Crystal & System & Method & Remark & net charge of the reacting Ir atom from Bader analysis of the transition state [e] & net charge of the reacting O atom from Bader analysis of the transition state [e] & net charge of the reacting C atom from Bader analysis of the transition state [e] & net charge of the reacting H atom from Bader analysis of the transition state [e] \\
\hline
Ir(111), with a quarter layer of O in fcc hollows (2×2) & reaction RuCp2 → C10H9Ru* + H* (dissociative adsorption), A = 1.02 nm² per surface cell & r2SCAN+rVV10 & the saddle covers only a later part of the step & 0.22 & -0.87 & -0.17 & 0.04 \\